Computed values

| compound | symmetry | theory | V/N [Å³/atom] |
|---|---|---|---|
| Mn4Ni3O12Th | Im-3 | r²SCAN+U | 10.1 |
| hafnium trisulfide | P21/m | r²SCAN+D4 | 20.7 |
| B4Nb2Zr | Immm | GGA-PBE | 10.9 |
| BeMnO4Pb | Pnma | r²SCAN+U | 11.8 |
| barium metatantalate | P-62c | GGA-PBE | 16.3 |
| Cl6ReRu | R3 | r²SCAN+rVV10 | 22.0 |
| Li9Mn2N8 | Pmm2 | GGA-PBE | 10.7 |
| Cu3LiO6Ti2 | C2/m | r²SCAN | 11.0 |
| Ca5Sn3 | I4/mcm | GGA-PBE | 32.2 |
| C4MgMn3 | P-43m | r²SCAN | 11.5 |
| GdCl2 | P-3m1 | r²SCAN+rVV10 | 26.0 |
| BeMn4S5 | P3m1 | r²SCAN | 19.9 |